Calculated properties

Compound, System, Theory, "Shortest Pd–C bond length, q = +2 [angstrom]", Magnitude of the Pd displacement from its lattice site for defect charge +2 [angstrom], "Shortest Pd–C bond length, q = +1 [angstrom]", Magnitude of the Pd displacement from its lattice site for defect charge +1 [angstrom], "Shortest Pd–C bond length, q = 0 [angstrom]", Magnitude of the Pd displacement from its lattice site for defect charge 0 [angstrom]
zinc-blende carborundum, Pd-for-Si substitution, r2SCAN, 2.02, 0.02, 2.04, 0.01, 2.05, 0.01